Simulation summary

r2SCAN gives the point defect Au_Al (next to 10 Al and 2 Mo) in monoclinic Al5Mo (C2/c) (1 of 30 replaced) a density of states N(E) averaged over approximately EF ± 0.4 eV of 0.195 states/eV per atom.
HSE06 gives a vanadium dopant on a Nb site in C15 Cr2Nb (Fd-3m) (1 of 8 replaced) a density of states N(E) averaged over approximately EF ± 0.4 eV of 0.679 states/eV per atom.